Simulation summary

1. Fe13Ge2 [P-1]: r²SCAN net magnetic moment 2.2 μB per atom
2. potassium stannate (K2SnO3) [Pnma, no. 62]: HSE net magnetic moment 0.0 μB per atom
3. lead aluminate (PbAl2O4) [Ama2, no. 40]: HSE net magnetic moment 0.0 μB per atom
4. Lu2Si2O7 [C2/m]: HSE net magnetic moment 0.0 μB per atom
5. LaNi5Ge3 [Cmcm]: r²SCAN net magnetic moment 0.0 μB per atom
6. Ba16GeS32Sn7 [P1, no. 1]: r²SCAN+rVV10 net magnetic moment 0.0 μB per atom
7. Hg2TeCl3 [P21/c]: r²SCAN+D4 net magnetic moment 0.0 μB per atom
8. intermetallic CaY3 [P63/mmc, no. 194]: r²SCAN net magnetic moment 0.0 μB per atom
9. Bi8MnSb3S16Br4 [P-1]: r²SCAN+rVV10 (remark: the magnetic order is undecided) net magnetic moment 0.1 μB per atom
10. lead zirconium oxide PbZrO4 [P2/c, no. 13]: r²SCAN+rVV10 net magnetic moment 0.0 μB per atom
11. potassium magnesium arsenide KMgAs [P4/nmm, no. 129]: r²SCAN+rVV10 net magnetic moment 0.0 μB per atom
12. Ba24GeO72Pt3Ti20 [P3m1, no. 156]: r²SCAN net magnetic moment 0.0 μB per atom
13. rock-salt NaBr [Fm-3m]: r²SCAN+rVV10 net magnetic moment 0.0 μB per atom
14. intermetallic W15Rh48Cu [Fmm2, no. 42]: r²SCAN net magnetic moment 0.0 μB per atom
15. Cd5S4Se [Cmc21, no. 36]: r²SCAN+rVV10 net magnetic moment 0.0 μB per atom
16. intermetallic TbCuGa2 [Cmcm, no. 63]: r²SCAN (remark: 4f moments left out) net magnetic moment 0.0 μB per atom
17. erbium indium telluride ErInTe2 [R-3m, no. 166]: r²SCAN+rVV10 (remark: 4f moments left out) net magnetic moment 0.0 μB per atom
18. C32F48Pt3S16Si [P-1, no. 2]: r²SCAN+D4 net magnetic moment 0.0 μB per atom
19. BDy5O13Si2 [P21/m, no. 11]: r²SCAN (remark: 4f moments left out) net magnetic moment 0.0 μB per atom
20. Br17K3Nb6S [C2/c, no. 15]: r²SCAN+rVV10 net magnetic moment 0.0 μB per atom
21. barium manganese oxide BaMn2O4 [P21/m, no. 11]: r²SCAN net magnetic moment 0.0 μB per atom
22. manganese tungsten oxide Mn3WO6 [R3, no. 146]: r²SCAN net magnetic moment 0.0 μB per atom
23. intermetallic Sr3Pd2Cu3 [Cmcm, no. 63]: r²SCAN net magnetic moment 0.0 μB per atom
24. Ag16Cu8P7ReSe32 [P1, no. 1]: r²SCAN net magnetic moment 0.0 μB per atom